{"formula": "Sr2CuWO6 (strontium copper tungstate)", "sg": "I4/m, No. 87", "xc": "TPSS", "magnetic moment [Bohr magnetons per atom]": 0.1}
{"formula": "InGa4As5", "sg": "Imm2", "xc": "GGA-PBE", "lowest q = 0 optical phonon frequency ν_opt (minus sign if imaginary) [cm^-1]": 49.90}
{"formula": "Cd2HgS2Se", "sg": "P3m1", "case": "(11-20) surface, 8.5 Å film", "xc": "GGA-PBE", "calculated direct band gap [eV]": 1.207}
{"formula": "HfZr2CrN4", "sg": "R3m, No. 160", "case": "cobalt incorporated on the chromium sublattice, substitution level 1/4", "xc": "GGA-PBE", "remark": "doubtful", "electronic DOS in a window of about ±0.4 eV centered on the Fermi energy [states/eV per atom]": 0.270, "spin polarization near EF [%]": -11.75, "M_tot per cell [Bohr magnetons]": 4.772, "highest spin moment of any atom [Bohr magnetons]": 2.255}
{"formula": "InGaAlN3", "sg": "P21", "xc": "SevenNet-l3i5 (machine-learned potential)", "Debye temperature from elastic constants [K]": 541.0}
{"formula": "ScBi2AlO6", "sg": "R3, No. 146", "xc": "MACE-MPA-0+D3(BJ) (machine-learned potential)", "formation energy per atom [eV per atom]": -2.5}
{"formula": "TiNbRu2", "case": "(110) film, about 9 Å thick, with Co for the outermost Ru", "xc": "r²SCAN", "E_vac − EF [eV]": 4.1}
{"formula": "Bi4S3Te3", "sg": "Cm, No. 8", "xc": "PET-MAD-S 1.6+D3(BJ) (machine-learned potential)", "atomic volume [Å³/atom]": 30}
{"formula": "cubic rubidium manganese fluoride", "case": "chromium incorporated on the manganese sublattice, substitution level 1/8", "xc": "PBE+U", "M_tot per cell [Bohr magnetons]": 1, "highest spin moment of any atom [Bohr magnetons]": 4.674}
{"formula": "GaAlAs2", "sg": "P3m1, No. 156", "case": "(11-20) facet, t_film = 8.0 Å", "xc": "PBE+D3", "calculated Eg [eV]": 1.5}
{"formula": "CdMg4SeTe4", "sg": "R-3m, No. 166", "case": "antimony incorporated on the magnesium sublattice (next to 6 Te), x_Sb = 25%", "xc": "GGA-PBEsol", "electronic DOS in a window of about ±0.4 eV centered on the Fermi energy [states/eV per atom]": 0.196}
{"formula": "SiP (silicon phosphide)", "case": "neutral vacant phosphorus site (site 3 of 3) in a sheet, 36-atom supercell", "xc": "PBE+D4", "remark": "doubtful: the k-mesh, or the interpolation on it, may be too coarse", "E_vac − EF [eV]": 5.2}
{"formula": "TaWMo2", "sg": "Fm-3m, No. 225", "case": "niobium incorporated on the molybdenum sublattice, substitution level 1/16", "xc": "LDA", "electronic DOS in a window of about ±0.4 eV centered on the Fermi energy [states/eV per atom]": 0.489}
{"formula": "Cd2Zn2Te3Se", "sg": "Fmm2, No. 42", "xc": "MACE-MPA-0+D3(BJ) (machine-learned potential)", "bulk modulus B0 [GPa]": 48}
{"formula": "HfScN2", "sg": "P4/mmm, No. 123", "xc": "WC", "remark": "doubtful: it includes the strain energy of another functional's geometry", "E_mix (ref. HfN and ScN, both Fm-3m) [meV per atom]": -86.86}
{"formula": "Ga8As7Sb", "sg": "Cm, No. 8", "case": "indium incorporated on the gallium sublattice (site 4 of 8), substitution level 1/24", "xc": "GGA-PBEsol", "ΔE_sub [eV]": 0.3}
{"formula": "RhTe2", "sg": "Pa-3", "case": "I substituting for Te, 1 in 16", "xc": "r²SCAN", "length of lattice vector a [Å]": 6.520, "average of the 4 shortest interatomic distances from the doping site [Å]": 2.881, "change in average atomic volume [%]": 0.823}
{"formula": "Al6P3Sb2As", "sg": "C2, No. 5", "case": "(100) facet, t_film = 6.1 Å", "xc": "HSE06@PBE", "calculated direct band gap [eV]": 1.151}
{"formula": "W2MoSi6", "sg": "C222, No. 21", "case": "(001) facet, t_film = 19.8 Å", "xc": "GGA-PBE", "E_vac − EF [eV]": 4.3}
{"formula": "Al4P3As", "sg": "R3m, No. 160", "case": "(11-20) facet, t_film = 3.9 Å", "xc": "GGA-PBE", "surface energy [J m-2]": 0.7}
{"formula": "TlBiSeTe", "sg": "R3m, No. 160", "case": "(11-20) facet, t_film = 8.7 Å", "xc": "LDA", "CBM depth below vacuum [eV]": 4.1}
{"formula": "zinc blende gallium antimonide", "case": "lead incorporated on the gallium sublattice, substitution level 1/16", "xc": "GGA-PBE", "remark": "doubtful", "ΔE_sub [eV]": 1.1}
{"formula": "SiO2 (silica)", "sg": "P3_121, No. 152", "case": "neutral interstitial hydrogen, 27-atom supercell", "xc": "PBE+D3(BJ)", "calculated maximum gap around the Fermi energy [eV]": 3.593, "calculated gap between the highest occupied and lowest unoccupied levels [eV]": 1.195, "lab value": "undoped SiO2 (quartz, P3121): band gap = 9.0 eV (approximate)"}
{"formula": "Pt5InP", "sg": "P4/mmm, No. 123", "case": "neutral vacant platinum site (12-fold site), 28-atom supercell, elemental reference states", "xc": "GGA-PBEsol", "formation energy [eV]": 0.7}
{"formula": "WMo2ReSe8", "sg": "Imm2, No. 44", "case": "phosphorus incorporated on the selenium sublattice (site 3 of 4), x_P = 6.25%", "xc": "r²SCAN+D3(BJ)", "length of lattice vector a [Å]": 3.305, "cell length b [Å]": 25.54, "length of lattice vector c [Å]": 5.673, "average of the 3 shortest interatomic distances from the doping site [Å]": 2.415, "change in average atomic volume [%]": -2.241}
{"formula": "BiSb3SeTe5", "sg": "Cm, No. 8", "case": "free-standing 2D crystal, thickness 1 layer", "xc": "PBEsol+D3(BJ)", "VBM depth below vacuum [eV]": 4.9}
{"formula": "MgCdHgS3", "sg": "P3m1, No. 156", "xc": "revTPSS", "calculated maximum gap around the Fermi energy [eV]": 0.891, "calculated gap between the highest occupied and lowest unoccupied levels [eV]": 0.891}
{"formula": "Ni3TeP3Cl3", "sg": "R3, No. 146", "xc": "PBE+D3(BJ)", "electronic DOS in a window of about ±0.2 eV centered on the Fermi energy [states/eV per atom]": 0.647}
{"formula": "C54-titanium disilicide", "case": "(001) facet, t_film = 8.5 Å", "xc": "GGA-PBEsol", "E_vac − EF [eV]": 3.8, "lab value": "TiSi2 (Fddd): work function = 3.95 eV"}
{"formula": "ScMo2Ga4", "sg": "I4/mmm, No. 139", "xc": "MACE-MPA-0 (machine-learned potential)", "atomic volume [Å³/atom]": 16}
{"formula": "ScGe2SbTe5", "sg": "P3m1, No. 156", "case": "neutral vacant tellurium site (next to 3 Sc), 36-atom supercell", "xc": "rev-vdW-DF2", "remark": "doubtful", "M_tot per cell [Bohr magnetons]": 0.449, "highest spin moment of any atom [Bohr magnetons]": 0.071}
{"formula": "AlBNAs", "sg": "R3m, No. 160", "case": "(11-20) facet, t_film = 4.9 Å", "xc": "GGA-PBEsol", "calculated Eg [eV]": 0.3}